{"compound": "reaction Mo(N(CH3)2)4* → Mo(CH3NCH2)(N(CH3)2)3* + H* on Mo(111)", "method": "optB88-vdW//rev-vdW-DF2", "remark": "this method puts whole depositions too far uphill", "reaction energy relative to isolated adsorbed species, without coadsorbate interactions [eV]": -0.95}
{"compound": "In-Ga-Zn oxide (amorphous, 2:1:3 metal atomic ratio)", "system": "O atom (bonded to 1 In and 3 Zn; 3.58 Å from the defect) at interstitial H (charge -1; as a hydroxyl; nearest metals Ga at 2.4 Å, Zn at 2.5 Å, Zn at 2.5 Å, In at 2.5 Å and Zn at 2.6 Å)", "method": "LAK on r²SCAN geometries", "remark": "such values missed their lab check; a learned potential made the glass; it may ionize in a larger cell; metals trap two of the electrons, and in HSE06 such forms are almost never as stable as charge +1; includes a lasting rearrangement of the glass", "C_Q(¹⁷O) [MHz]": -2.22}